First-principles data

m-ZrO2, zirconium-site titanium adjacent to zirconium-site yttrium, charge 0, spin 1/2, about C1 symmetry, nucleus: O with 1 Ti at 2.07 Å and 3 Zr at 2.19 to 2.48 Å, 2.66 Å from the atom with the most spin by r²SCAN on HSE06 geometries (remark: a lower, rearranged state exists) -> quadrupole coupling eQVzz/h of ¹⁷O -0.88 MHz, net spin on the atom (in its Voronoi cell) 0.028 electrons
sapphire (Al2O3), oxygen-site carbon adjacent to oxygen-site fluorine, charge +1, spin 1, about C1 symmetry, nucleus: O with 4 Al at 1.86 to 1.98 Å, 2.72 Å from the atom with the most spin by r²SCAN on HSE06 geometries (remark: the ground state is unsure) -> quadrupole coupling eQVzz/h of ¹⁷O 2.10 MHz, net spin on the atom (in its Voronoi cell) 0.042 electrons
monoclinic HfO2, hafnium-site tungsten adjacent to hafnium-site zirconium, charge +1, spin 1/2, about C1 symmetry, nucleus: O with 1 W at 1.95 Å and 2 Hf at 2.12 to 2.21 Å, 1.95 Å from the atom with the most spin by r²SCAN on HSE06 geometries -> quadrupole coupling eQVzz/h of ¹⁷O -2.62 MHz, net spin on the atom (in its Voronoi cell) 0.034 electrons
ordered Hf0.5Zr0.5O2 [Pc, no. 7], oxygen-site carbon adjacent to oxygen-site carbon, polar orthorhombic phase, Hf and Zr in alternate (001) planes, charge -1, spin 1/2, on the O site with 2 Hf and 2 Zr at a mean 2.19 Å and the O site with 2 Hf and 2 Zr at a mean 2.19 Å, about C1 symmetry, nucleus: O with 2 Hf at 2.06 to 2.13 Å and 1 Zr at 2.16 Å, 4.56 Å from the atom with the most spin by r²SCAN on HSE06 geometries (remark: this charge is never the stable one) -> quadrupole coupling eQVzz/h of ¹⁷O 1.67 MHz, net spin on the atom (in its Voronoi cell) 0.008 electrons
rutile TiO2 [P42/mnm, no. 136], titanium-site yttrium, charge 0, spin 1/2, about C1 symmetry, nucleus: O with 3 Ti at 1.93 to 2.04 Å, 2.73 Å from the atom with the most spin by r²SCAN on HSE06 geometries -> quadrupole coupling eQVzz/h of ¹⁷O 1.40 MHz, net spin on the atom (in its Voronoi cell) 0.039 electrons